Simulation summary

W3SeO12 (space group C2); r²SCAN (remark: doubtful); hole effective mass (harmonic mean over directions): 3.886 m0
Fr2RbLuF6 (space group Fm-3m); vdW-DF2 (remark: doubtful); hole effective mass (harmonic mean over directions): 6.827 m0
VTe2H (space group R3m), atomically thin sheet, 3 layers; TASK; hole effective mass (harmonic mean over directions): 0.344 m0
Ga2Ge2O7 (space group C2/m); GGA-PBEsol; hole effective mass (harmonic mean over directions): 1.878 m0; Hill-averaged shear modulus GH: 56.55 GPa; modulus of elasticity (Hill average): 151.4 GPa; Voigt-Reuss-Hill Poisson ratio ν_VRH: 0.338; longitudinal wave velocity of the polycrystalline aggregate: 6.625 km/s
LaH2Cl (space group R-3m), sheet, 2 layers; TASK; hole effective mass (harmonic mean over directions): 0.352 m0
Sr3SiS (space group Imma); vdW-DF; hole effective mass (harmonic mean over directions): 1.387 m0
KMgSbBr4Cl2 (space group C2); OFR2 (remark: doubtful); hole effective mass (harmonic mean over directions): 2.659 m0
CoSeBr (space group C2/m); mBEEF (remark: doubtful); hole effective mass (harmonic mean over directions): 1.911 m0
NaAlPb2O6 (space group R3); r²SCAN (remark: doubtful); hole effective mass (harmonic mean over directions): 3.126 m0
ScGa11Ge6O30 (space group P1); r2SCAN+rVV10 (remark: doubtful); hole effective mass (harmonic mean over directions): 2.118 m0
Cd2HgS2Se (space group Cmc21); GGA-PBEsol; hole effective mass (harmonic mean over directions): 0.142 m0; Hill-averaged shear modulus GH: 16.05 GPa; modulus of elasticity (Hill average): 44.04 GPa; Voigt-Reuss-Hill Poisson ratio ν_VRH: 0.372; longitudinal wave velocity of the polycrystalline aggregate: 3.612 km/s
Sr2ZnNBi (space group P21/m); r²SCAN; hole effective mass (harmonic mean over directions): 0.115 m0